First-principles data

Q: What does r²SCAN give for Nb3Pt2N in #213?
A: The ħω_p is 2.26 eV, the Fermi velocity v_F (rms) is 1.98 ×10⁵ m/s and the product of resistivity and mean free path is 20.7 ×10⁻¹⁶ Ω m².

Q: What does r²SCAN give for Ca3Ni2Ge8 in #65?
A: The ħω_p is 4.07 eV, the Fermi velocity v_F (rms) is 6.39 ×10⁵ m/s, the product of resistivity and mean free path is 20.8 ×10⁻¹⁶ Ω m², the smallest intraband plasma frequency is 2.14 eV, the largest principal value of ω_p is 5.19 eV and the product of bulk resistivity and mean free path (ρ_0λ) along the optimal axis is 13.9 ×10⁻¹⁶ Ω m².

Task: estimate the r²SCAN result for V6Cr5Rh in #71.
Answer: ħω_p 4.60 eV, Fermi velocity v_F (rms) 4.16 ×10⁵ m/s, product of resistivity and mean free path 11.3 ×10⁻¹⁶ Ω m², smallest intraband plasma frequency 4.17 eV, largest principal value of ω_p 5.02 eV and product of bulk resistivity and mean free path (ρ_0λ) along the optimal axis 9.63 ×10⁻¹⁶ Ω m²

Q: What does r2SCAN+U give for Sr3Co2RuO9 in #1?
A: The ħω_p is 1.12 eV, the Fermi velocity v_F (rms) is 1.18 ×10⁵ m/s, the product of resistivity and mean free path is 49.6 ×10⁻¹⁶ Ω m², the smallest intraband plasma frequency is 0.63 eV, the largest principal value of ω_p is 1.33 eV and the product of bulk resistivity and mean free path (ρ_0λ) along the optimal axis is 36.7 ×10⁻¹⁶ Ω m².

Q: What does r²SCAN give for Sr2Mg3ZnSn4 in #115?
A: The ħω_p is 4.24 eV, the Fermi velocity v_F (rms) is 10.3 ×10⁵ m/s, the product of resistivity and mean free path is 34.0 ×10⁻¹⁶ Ω m², the smallest intraband plasma frequency is 0.71 eV, the largest principal value of ω_p is 5.17 eV and the product of bulk resistivity and mean free path (ρ_0λ) along the optimal axis is 23.3 ×10⁻¹⁶ Ω m².

Q: What does r²SCAN give for Ti2Ni2Ga in #71?
A: The ħω_p is 3.73 eV, the Fermi velocity v_F (rms) is 3.00 ×10⁵ m/s, the product of resistivity and mean free path is 11.4 ×10⁻¹⁶ Ω m², the smallest intraband plasma frequency is 2.82 eV, the largest principal value of ω_p is 4.38 eV and the product of bulk resistivity and mean free path (ρ_0λ) along the optimal axis is 9.18 ×10⁻¹⁶ Ω m².

Q: What does r²SCAN give for LaFe4B in #191?
A: The ħω_p is 2.94 eV, the Fermi velocity v_F (rms) is 2.82 ×10⁵ m/s, the product of resistivity and mean free path is 19.0 ×10⁻¹⁶ Ω m², the smallest intraband plasma frequency is 2.55 eV, the largest principal value of ω_p is 3.60 eV and the product of bulk resistivity and mean free path (ρ_0λ) along the optimal axis is 17.0 ×10⁻¹⁶ Ω m².

Q: What does r2SCAN+rVV10 give for La8GeSb5 in #82?
A: The ħω_p is 1.96 eV, the Fermi velocity v_F (rms) is 2.11 ×10⁵ m/s, the product of resistivity and mean free path is 28.3 ×10⁻¹⁶ Ω m², the smallest intraband plasma frequency is 1.68 eV, the largest principal value of ω_p is 2.09 eV and the product of bulk resistivity and mean free path (ρ_0λ) along the optimal axis is 25.2 ×10⁻¹⁶ Ω m².

Task: estimate the r²SCAN result for MnNiRhPt in #47.
Answer: ħω_p 4.36 eV, Fermi velocity v_F (rms) 3.77 ×10⁵ m/s, product of resistivity and mean free path 11.0 ×10⁻¹⁶ Ω m², smallest intraband plasma frequency 3.99 eV, largest principal value of ω_p 4.72 eV and product of bulk resistivity and mean free path (ρ_0λ) along the optimal axis 10.1 ×10⁻¹⁶ Ω m²

Task: estimate the r²SCAN result for Hf3AuC in Pm-3m.
Answer: ħω_p 3.29 eV, Fermi velocity v_F (rms) 4.61 ×10⁵ m/s and product of resistivity and mean free path 22.6 ×10⁻¹⁶ Ω m²

Q: What does r²SCAN give for Mn2AuC in #194?
A: The ħω_p is 2.36 eV, the Fermi velocity v_F (rms) is 2.64 ×10⁵ m/s, the product of resistivity and mean free path is 25.8 ×10⁻¹⁶ Ω m², the smallest intraband plasma frequency is 1.85 eV, the largest principal value of ω_p is 2.57 eV and the product of bulk resistivity and mean free path (ρ_0λ) along the optimal axis is 21.5 ×10⁻¹⁶ Ω m².

Task: estimate the r²SCAN result for SrLaZnGa in #216.
Answer: ħω_p 3.03 eV, Fermi velocity v_F (rms) 4.67 ×10⁵ m/s and product of resistivity and mean free path 29.6 ×10⁻¹⁶ Ω m²